At the r²SCAN level, a (01-12)-oriented YScAl2C2O2 surface in R-3m shows a surface energy of 1.38 J/m².
At the G0W0@r²SCAN level, Pd2Si in I4/mmm shows a lifetime of electrons at 2 eV by G0W0 of 7.7 fs, an inelastic mean free path of electrons at 2 eV by G0W0 of 9.0 nm, an inelastic mean free path of electrons at 5 eV by G0W0 of 1.8 nm, a lifetime of holes at 2 eV by G0W0 of 14.1 fs and an inelastic mean free path of holes at 2 eV by G0W0 of 7.8 nm.
At the Boltzmann equation in r²SCAN+rVV10 level, zinc-blende CdSe in F-43m shows a ratio of the best direction's lattice thermal conductivity to the worst's at 300 K by the Boltzmann equation in r2SCAN of 1.00, a lattice thermal conductivity in its worst direction at 300 K by the Boltzmann equation in r2SCAN of 7.07 W/(m K), a mean width of the phonons, as a share of their frequency, in r2SCAN with dispersion forces at 300 K of 2.6 % and a mean lattice thermal conductivity at 300 K by the Boltzmann equation in r2SCAN of 7.07 W/(m K). In the lab, CdSe (P63mc) shows a thermal conductivity of 6.3 W/(m K) (300 K).
According to r²SCAN+rVV10, a (101)-oriented BiGaTe surface in Pnma has a surface energy of 0.44 J/m².
According to r²SCAN, Sr2Pd2Cd in Immm has a density of 6.53 g/cm³, an energy above competing phases of -6 meV/atom, a cohesive energy of 3.18 eV/atom and a states at Fermi level of 0.45 per eV per atom.
According to r²SCAN with the coupling to phonons, PrSi in Pnma has a Sommerfeld coefficient γ in r2SCAN, with any correction for spin-orbit coupling of 4.30 mJ/(mol K²).
At the r²SCAN level, Pt3Ge in I4/mcm shows a net magnetic moment of 0.00 μB per atom.
At the r²SCAN+rVV10 level, a (100)-oriented Mg2SiSe4 surface in Pnma shows a surface energy of 0.45 J/m².
According to r²SCAN, ZrMoAl in Imma has a root-mean-square Fermi velocity of 3.85 10⁵ m/s, a plasma frequency along a of 4.02 eV, a plasma frequency along b of 4.38 eV and a plasma frequency along c of 4.29 eV.
At the r²SCAN level, NbNi4Au in F-43m shows a formation energy of -0.22 eV per atom.
According to HSE, Bi2In4O9 in Pbam has a calculated least direct gap of 3.75 eV and a calculated band gap with spin-orbit coupling of 3.56 eV.
According to GGA-PBEsol, YFeCo3B in P6/mmm has a largest spin polarisation along any direction of a current that phonons alone scatter of 0.00 %, a size of the mean spin polarisation of a current that phonons alone scatter of 0.00 % and a phonon-limited resistivity at 300 K along the best direction of 124.83 μΩ cm.
According to r²SCAN, a (150)-oriented Y11Ag4In9 surface in Cmmm has a surface energy of 1.18 J/m².
According to PBE0, normal spinel MgAl2O4 has an electronic permittivity of 2.86, a lowest optical vibration at Γ of 267 cm⁻¹ and a highest vibration at Γ, with the longitudinal shift of 860 cm⁻¹. Experimentally, it has an electronic permittivity of 2.95 (square of refractive index, labelled sodium D line).
According to r²SCAN, of the electrons alone, at long wavelengths, Mg3Hg2Se5 in I-4m2 has a birefringence of 0.171 and a refractive index of 2.512.
At the r²SCAN level, a (0001)-oriented CsTe2O6 surface in R-3m shows a surface energy of 0.69 J/m².